Ag4AuSn (C2) by MS-B86bl -> calculated Eg 0.00 eV
Sn2Cd3S2Te3 (R-3m) by BEEF-vdW (remark: doubtful: the cell's symmetry or starting geometry may have kept it from a lower structure) -> calculated Eg 0.00 eV